Calculations on the reaction RuO4 → RuO3* + O* (dissociative adsorption) on bare W(110) facet (1.13 nm² cell) with rev-vdW-DF2//r2SCAN+rVV10 (remark: not checked against measurements; other bonds change too) yield a reaction energy relative to the separated reactants of -8.70 eV.
With ωB97X-D3(BJ), we obtain for gaseous Ni(CO)(PF3) (name: carbonyl(trifluorophosphine)nickel) a nickel–carbon distance of 1.771 Å, a nickel–phosphorus distance of 2.058 Å and a θ_C-Ni-P of 138 deg.
With optB88-vdW//r2SCAN+rVV10, we obtain for the reaction Mo(NMe2)4 → Mo(NMe2)3* + NMe2* (Mo(NMe2)4 = tetrakis(dimethylamido)molybdenum) at a full inhibitor layer of bis(dimethylamino)dimethylsilane (bound by SiMe2(NMe2)2 → SiC6H17N2* + ½ H2; 2.0 per nm²), less one molecule per cell, on Mo (110), bare (1.54 nm² cell) (remark: not checked against measurements; the inhibitors move aside, over an unknown barrier) a reaction energy from the separated reactants to the adsorbed products of -1.94 eV.
With B2GP-PLYP-D3(BJ)//ωB97X-D3(BJ), we obtain for the gas-phase dissociative ionization e⁻ + SnCl2(NCMe) → SnCl(NCMe) + Cl⁺ + 2 e⁻ (NCMe: acetonitrile) (remark: not checked against measurements) a thermodynamic threshold (T = 0 K) of 16.93 eV.
With scalar-relativistic LDA, we obtain for an isolated pair of neutral Mn and Nb atoms (lowest electronic state found, relative to the separate atoms) (remark: not checked against measurements) an interaction energy ΔE_int at 1.2 Å of 25.03 eV, an interaction energy ΔE_int at 1.3 Å of 10.75 eV, an interaction energy ΔE_int at 1.4 Å of 2.465 eV, an interaction energy ΔE_int at 1.5 Å of -2.064 eV, an interaction energy ΔE_int at 1.6 Å of -4.287 eV and an interaction energy ΔE_int at 1.8 Å of -5.206 eV.
With r2SCAN+rVV10, we obtain for the band of the rock of SiH3 bonded to Sn (2 modes per cell) at the reacting site after the step SiH4(g) → SiH3* + H* (at the two atoms of one dimer (bare Si and bare Sn)) on clean Si(001)-(2×1) surface (2.4 nm² cell) (remark: not checked against measurements; this method's intensities are noisy on Si and Ge, and weak ones by twofold or more; the product may have lower forms) an IR intensity per cell with the field normal to the surface of 1.6 km/mol.
With PBE0-D3(BJ)//ωB97M-V, we obtain for the gas-phase reaction CH3CH(CH3)NCCH2 → CH3CHCH2 + CH2CNH (remark: the same calculation in ωB97M-V missed its lab check on main-group barriers) an activation enthalpy of an individual reaction step at 298 K of 259.3 kJ/mol.
Calculations on an N atom (bonded to H, C and N, and to Ru of the surface) of intact adsorbed benzotriazole on bare (0001)-oriented ruthenium surface (coverage 0.99 per nm²) with r2SCAN on r2SCAN+rVV10 geometries yield a ground-state partial charge on N from Bader analysis of -0.86 e, a final-state Bader charge of N, including the core-hole charge of -0.97 e and a core-hole-induced increase in the adsorbate's Bader electron count (overestimates CT) of 0.81.